crystal; space group; system; functional; remark; result
Ti3Zn2Cd; Cmmm; -; PBEsol; -; average volume per atom 15.9 Å³ per atom
1T-HfSe2; P-3m1; at 1 GPa; r²SCAN+D3(BJ); -; "wavenumber of the lowest-lying optical phonon at the Brillouin zone centre (negative if imaginary) 108.5 cm⁻¹; average κL at 300 K 9.398 W/(m·K); in-plane (⊥ c) lattice thermal conductivity at 300 K 12.56 W/(m·K); c-axis lattice thermal conductivity at 300 K 3.072 W/(m·K); orientation-averaged phonon thermal conductivity at 300 K for isotopically pure material 9.525 W/(m·K)"
LuWN3; Ama2; -; PET-OMAD-S (machine-learned potential); -; ΔHf -0.88 eV per atom
MgTiZrPd; Cmm2; -; HSE06; -; DOS within ~0.4 eV of EF 0.451 states/eV per atom
Ti2As; P4/nmm; -; mBEEF; -; DOS within ~0.2 eV of EF 0.698 states/eV per atom
AgCd2AlTe4; I-42m; -; r²SCAN; -; electron effective mass m* 0.12 mₑ
ordered Fe3Al0.5Ga0.5Si2; I4/mmm; -; HSEsol; -; DOS within ~0.4 eV of EF 0.185 states/eV per atom
Ta2MoLi; P4/mmm; in the Ta2MoZn lattice; HSE06; -; calculated energy gap 0.00 eV
Pd2CuIn; I4/mmm; -; r²SCAN; -; "DOS within ~0.2 eV of EF 0.237 states/eV per atom; mean magnitude of the group velocity on the Fermi surface 10.69 10⁵ m/s; polarization-averaged intraband plasma energy 7.046 eV; ωp (basal plane) 6.154 eV; ωp ∥ c 8.556 eV; product of resistivity and electron mean free path, averaged over directions 11.11 10⁻¹⁶ Ω m²"
LaNi2Si2; I4/mmm; -; PBEsol; -; "C33 180.3 GPa; C44 74.64 GPa; VRH Poisson's ratio 0.292; aggregate compressional wave velocity VP 5.756 km/s; polycrystalline shear wave velocity 3.122 km/s; Debye temperature (elastic) 412.6 K"
Mg2Mn5STe6; R3m; -; PBEsol; not the ground state; ΔHf -0.17 eV per atom
In2Al5As4P3; R3m; -; PET-MAD-S 1.6 (machine-learned potential); -; wavenumber of the lowest-lying optical phonon at the Brillouin zone centre (negative if imaginary) 36.15 cm⁻¹
Na4Br3F; Pm-3m; -; PET-MAD-S 1.6 (machine-learned potential); -; "polycrystalline shear modulus in the Voigt-Reuss-Hill approximation 14.30 GPa; modulus of elasticity (Hill average) 35.96 GPa; largest normal-mode wavenumber at the simulation cell's Brillouin-zone center 202.3 cm⁻¹; VRH Poisson's ratio 0.257; aggregate compressional wave velocity VP 3.769 km/s; polycrystalline shear wave velocity 2.155 km/s"
Lu2Hf2O7; C2/m; -; r²SCAN; -; ΔHf -3.72 eV per atom
PdFeOTe; P4/nmm; at p = 3 GPa; PBEsol+SOC; -; net spin moment 0.75 μB/atom
strontium bromide; Fm-3m; in the BaBr2 lattice; PBEsol; -; calculated lowest direct band-gap energy E_dir 4.175 eV
TiWCN; Amm2; -; SevenNet-0 (machine-learned potential); -; compression modulus 261 GPa
ordered LaP0.25As0.25Sb0.5; P2/m; -; PBEsol; -; wavenumber of the lowest-lying optical phonon at the Brillouin zone centre (negative if imaginary) 68.08 cm⁻¹
MgAg2SiS4; I-42m; at p = 4 GPa; RS-DDH+SOC; -; calculated energy gap 3.07 eV
TaCr2Mn; F-43m; -1.2% biaxial strain in the (111) plane; HSE06; -; "DOS within ~0.2 eV of EF 0.297 states/eV per atom; mean magnitude of the group velocity on the Fermi surface 3.073 10⁵ m/s; E_strain 3.474 meV atom⁻¹; half-trace of the in-plane stress tensor (compression negative) -3.956 GPa"
Mg2TaN3; Cmc21; -; PBEsol; without LO-TO splitting; top zone-centre optical mode 848 cm⁻¹
NaRhS2; P-3m1; [11-20] axis strained by +2%, remaining dimensions unchanged; HSE06; -; calculated energy gap 2.05 eV
LaScCu2; P4/mmm; -; r²SCAN+SOC; -; average volume per atom 20.1 Å³ per atom
Ti4WPd3; P4/mmm; -; PBEsol; without LO-TO splitting; top zone-centre optical mode 303 cm⁻¹